Computed values

PBEsol ΔSCF on r²SCAN geometries predicts that K_Al in wurtzite AlN (charge -2, atom: Al with 4 N at 1.80 to 1.92 Å, 3.2 Å from the defect) (remark: such values missed their lab check, which had only other elements) has an Al 2p XPS chemical shift relative to the defect-free host of -1.18 eV. PBEsol ΔSCF on HSE06 geometries gives an Al atom (bonded to 5 O at 1.76 to 2.04 Å; 3.2 Å from the defect's centre; 3.8 Å into the amorphous Al2O3 from the interface) at an O vacancy (charge +2; 1.9 Å into the amorphous Al2O3 from the interface) in a stack of non-crystalline Al2O3 on the (-201) plane of beta-phase Ga2O3 (remark: atoms' shifts narrowly missed their lab check; one small model of the interface; the glass has partly ordered; the frozen core made Al's shifts 12% off in test molecules) an aluminum 2p binding energy minus its average over the interior of the amorphous Al2O3 lacking the defect of 1.08 eV, an Al 2p core-level shift in the initial-state approximation, relative to the average for atoms inside the amorphous Al2O3 in the absence of the defect of 1.14 eV and a final-state shift ΔE_FS(Al 2p) vs. the mean line inside a-Al2O3 without the defect of -0.06 eV. HSE06 ΔSCF on r²SCAN geometries gives the Al_Si-Ti_Hf complex in hafnon (HfSiO4) (charge -1, atom: Al with 4 O at 1.72 to 1.75 Å, part of the defect) (remark: such values missed their lab check, which had only other elements) an Al 2p core-level binding energy shift relative to substitutional Al on the Si site in charge state -1 of 0.19 eV. HSE06 ΔSCF on r²SCAN geometries predicts that the La_Al-O_i complex in corundum (Al2O3) (charge -2, atom: Al with 6 O at 1.77 to 2.31 Å, 3.9 Å from the defect) (remark: such values missed their lab check, which had only other elements) has an Al 2p XPS chemical shift relative to the defect-free host of -0.68 eV. PBEsol ΔSCF on r²SCAN geometries predicts that the Al_Ga-Be_Ga complex in monoclinic Ga2O3 (charge -1, on the Ga site with 6 O at 1.94 to 2.07 Å and the Ga site with 4 O at 1.84 to 1.87 Å, atom: Al with 6 O at 1.87 to 1.99 Å, part of the defect) (remark: such values missed their lab check, which had only other elements) has an Al 2p core-level binding energy shift relative to substitutional Al on the Ga site in charge state 0 of -0.39 eV. PBEsol ΔSCF on HSE06 geometries predicts that an Al atom (bonded to 5 O at 1.78 to 1.96 Å; bonded to the added O; 1.7 Å into the amorphous Al2O3 from the interface at the Ga face (0001) of Al0.25Ga0.75N) at a Ga dangling bond (backed by three N) with added OH (charge 0; 0.3 Å into the amorphous Al2O3 from the interface at the Ga face (0001) of Al0.25Ga0.75N) in a stack of Al2O3/Al0.25Ga0.75N(0001) (remark: atoms' shifts narrowly missed their lab check; one small model of the interface; the glass has partly ordered; the frozen core made Al's shifts 12% off in test molecules; includes this model's interface dipole) has a ΔE_B(Al 2p) with respect to the mean E_B inside the Al0.25Ga0.75N without the defect of 1.01 eV, an Al 2p initial-state shift with respect to the average binding energy in the interior of the Al0.25Ga0.75N without the defect of 0.37 eV and a total Al 2p BE shift minus its initial-state part (ref. mean line inside defect-free Al0.25Ga0.75N) of 0.64 eV. HSE06 ΔSCF predicts that an Al atom (bonded to 3 N at 1.76 to 1.89 Å; 2.2 Å from the defect's centre; 1.1 Å into the Al0.25Ga0.75N from the interface at the N face (000-1) of Al0.25Ga0.75N) at an N vacancy (charge +1; 3.3 Å into the Al0.25Ga0.75N from the interface at the N face (000-1) of Al0.25Ga0.75N) in a stack of Si3N4 on the polar faces of Al0.25Ga0.75N (remark: atoms' shifts narrowly missed their lab check; one small model of the interface; the frozen core made Al's shifts 12% off in test molecules) has a ΔE_B(Al 2p) with respect to the mean E_B inside the Al0.25Ga0.75N without the defect of 1.01 eV. PBEsol ΔSCF on HSE06 geometries predicts that an Al atom (bonded to 5 O at 1.84 to 1.98 Å; 3.0 Å from the defect's centre; 1.7 Å into the amorphous Al2O3 from the interface at the Si face (0001) of 4H-SiC) at interstitial H (charge +1; 1.2 Å into the amorphous Al2O3 from the interface at the Si face (0001) of 4H-SiC) in a stack of Al2O3 film on (0001)-oriented 4H-SiC (remark: atoms' shifts narrowly missed their lab check; one small model of the interface; the frozen core made Al's shifts 12% off in test molecules) has an aluminum 2p binding energy minus its average over the interior of the amorphous Al2O3 lacking the defect of 0.27 eV, an Al 2p core-level shift in the initial-state approximation, relative to the average for atoms inside the amorphous Al2O3 in the absence of the defect of 0.50 eV and a final-state shift ΔE_FS(Al 2p) vs. the mean line inside a-Al2O3 without the defect of -0.23 eV. HSE06 ΔSCF on r²SCAN geometries predicts that the Al_C-Be_C complex in diamond (C) (charge -1, atom: Al with 6 C at 1.86 to 2.25 Å and 1 Be at 1.96 Å, part of the defect) (remark: such values missed their lab check, which had only other elements; one k-point can split like atoms by about 0.3 eV) has an Al 2p core-level binding energy shift relative to substitutional Al on the C site in charge state -1 of 1.42 eV. r²SCAN ΔSCF gives Al on Si's site next to B on C's site in 4H-SiC (P63mc) (4H polytype, charge 0, on the C site with 4 Si at 1.89 Å and the Si site with 4 C at 1.89 to 1.90 Å, atom: Al with 3 C at 1.94 Å and 1 B at 2.30 Å, part of the defect) (remark: such values missed their lab check, which had only other elements) an Al 2p core-level binding energy shift relative to substitutional Al on the Si site in charge state -1 of 1.03 eV, an initial-state contribution to the Al 2p core-level shift relative to substitutional Al on the Si site in charge state -1 of 1.26 eV and a core-hole screening contribution to the Al 2p binding-energy shift with respect to substitutional Al_Si with charge -1 of -0.23 eV. HSE06 ΔSCF on r²SCAN geometries predicts that the Al_La-Y_La complex in hexagonal La2O3 (charge 0, atom: Al with 4 O at 1.79 to 1.81 Å and 1 Y at 3.22 Å, part of the defect) (remark: such values missed their lab check, which had only other elements) has an Al 2p core-level binding energy shift relative to substitutional Al on the La site in charge state 0 of -0.01 eV. HSE06 ΔSCF on r²SCAN geometries gives the Al_Y-Si_Y complex in cubic Y2O3 (Ia-3, No. 206) (charge +1, on the Y site with 6 O at 2.28 Å and the Y site with 6 O at 2.25 to 2.33 Å, atom: Al with 5 O at 1.84 to 2.07 Å, part of the defect) (remark: such values missed their lab check, which had only other elements) an Al 2p core-level binding energy shift relative to substitutional Al on the Y site in charge state 0 of 0.15 eV. r²SCAN ΔSCF on HSE06 geometries predicts that an Al atom (bonded to 4 O at 1.76 to 2.02 Å and 1 S at 2.26 Å; bonded to the added S; 0.1 Å into the amorphous InGa3Zn2O8 from the interface) at an O vacancy with added S (charge 0; 0.6 Å into the amorphous Al2O3 from the interface) in a stack of a-Al2O3 on a-InGa3Zn2O8 (remark: atoms' shifts narrowly missed their lab check; one small model of the interface; includes a wider rearrangement of the stack; the frozen core made Al's shifts 12% off in test molecules; includes this model's interface dipole) has an aluminum 2p binding energy minus its average over the interior of the amorphous Al2O3 lacking the defect of -0.52 eV. PBEsol ΔSCF on r²SCAN geometries gives an Al atom (bonded to 1 H at 1.78 Å, 1 O at 1.97 Å and 4 Ti at 2.74 to 2.88 Å; bonded to the added H; in the electrode's outer plane) at interstitial H (0.9 Å outside the electrode's outer plane) in a stack of amorphous HfO2 film with Ti3AlC(001) top and bottom electrodes (remark: atoms' shifts narrowly missed their lab check; one small model of the interface; the stack's own moments are left out; the frozen core made Al's shifts 12% off in test molecules) a ΔBE (Al 2p, same atom, with defect minus without) of 0.11 eV, an Al 2p binding-energy shift excluding final-state screening, vs. the same atom with no defect of -0.02 eV and a final-state (screening) contribution to the Al 2p binding energy shift relative to the same atom in the defect-free structure of 0.13 eV.